Cu₂YAs₂ (space group P-3m1) | DFT (PBEsol) | density of states within about 0.2 eV of the Fermi level 0.433 states/eV per atom
LiLa2AgO2Se2 (space group P-4m2) | r2SCAN+D4 | theoretical band gap 2.5 eV